Simulation summary

tetragonal Be1 Hg1 Te2 (P-4m2, No. 115) / r2SCAN+rVV10 / mass per unit volume: 6.88 g/cc / energy above the lowest-energy combination of other phases: 52 meV/atom / cohesive energy of the solid: 2.67 eV atom⁻¹
Ag2Hg2SiSe3S2 (C2) / r2SCAN meta-GGA / volume per atom: 25.3 Å3/atom
monoclinic Mo2 O11 Ta2 (C2/m, No. 12) / r2SCAN+rVV10 / mass per unit volume: 6.24 g/cc / energy above the lowest-energy combination of other phases: 35 meV/atom / cohesive energy of the solid: 6.54 eV atom⁻¹
orthorhombic Be2 Cu1 Ga1 Hg1 Te5 (C2221, No. 20) / r2SCAN+rVV10 / volume per atom: 26.6 Å3/atom
hexagonal Au2 C2 Ta3 (P63/mmc, No. 194) / r2SCAN meta-GGA / volume per atom: 14.2 Å3/atom
Na2Ir2O7 (I41md), neutral O vacancy / r2SCAN meta-GGA / total magnetic moment difference (cell with one vacancy minus perfect cell): 0.84 Bohr magnetons
tetragonal As2 Ba3 Cr2 O5 Sc2 (I4/mmm, No. 139) / r2SCAN meta-GGA / E_form: -2.50 eV atom⁻¹
SrGe2B2O8 (Pnma) / r2SCAN meta-GGA / G: 53 GPa / Young modulus: 133 GPa